{"compound": "silicon nitride (Si3N4)", "system": "(0001)-oriented film, about 7 Å thick, with Sb for the outermost N", "method": "DFT (LDA)", "ionization potential [eV]": 5.24}
{"compound": "ordered PbS0.75Se0.25", "space_group": "R-3m", "system": "(11-20) face, 10.7 Å film", "method": "DFT-r2SCAN", "ionization potential [eV]": 4.58}
{"compound": "HfO2", "space_group": "Pca21", "system": "(100) surface, 10.5 Å film", "method": "HSE06@PBE", "ionization potential [eV]": 8.30}
{"compound": "CsCl", "system": "(001) film, about 14 Å thick, with Rb for the outermost Cs", "method": "DFT-PBEsol", "ionization potential [eV]": 6.04}
{"compound": "AsIn2N", "space_group": "R3m", "system": "(11-20) face, 3.9 Å film", "method": "DFT-r2SCAN", "ionization potential [eV]": 5.44}
{"compound": "AlAs3Ga3P", "space_group": "R3m", "system": "(11-20) face, 4.0 Å film", "method": "DFT (LDA)", "ionization potential [eV]": 5.48}
{"compound": "Bi3SbTe6", "system": "two-dimensional (2D) nanosheet", "method": "optB86b-vdW", "ionization potential [eV]": 5.41}
{"compound": "Bi2Sb2Se3Te3", "space_group": "Cm", "system": "(010) face, 8.4 Å film", "method": "DFT-PBE", "ionization potential [eV]": 5.05}
{"compound": "ZrSSe", "space_group": "P3m1", "system": "sheet, 4 layers", "method": "DFT (LDA)", "remark": "doubtful", "ionization potential [eV]": 5.82}
{"compound": "rock-salt RbBr", "space_group": "Fm-3m", "system": "(110) surface, 9.9 Å film", "method": "r²SCAN+D4", "ionization potential [eV]": 5.72}
{"compound": "K4HfCS6", "space_group": "Imm2", "system": "(010) surface, 17.0 Å film", "method": "HSE06@PBE", "ionization potential [eV]": 5.24}
{"compound": "GaAl2PAs2", "space_group": "P3m1", "system": "(11-20) surface, 7.9 Å film", "method": "DFT-PBEsol", "ionization potential [eV]": 5.35}
{"compound": "CdSbSe3", "system": "neutral vacant Se site in a sheet, 30-atom cell", "method": "PBE0@PBE", "remark": "doubtful", "ionization potential [eV]": 6.53}
{"compound": "orthorhombic silicon phosphide", "system": "two-dimensional (2D) nanosheet, 1 layer", "method": "LAK", "ionization potential [eV]": 6.16}
{"compound": "C2SiTi", "space_group": "P3m1", "system": "(11-20) face, 6.5 Å film", "method": "DFT-PBE", "ionization potential [eV]": 4.08}
{"compound": "beta-As2BaZn2", "system": "(101) face, 7.8 Å film", "method": "DFT-r2SCAN", "ionization potential [eV]": 4.67}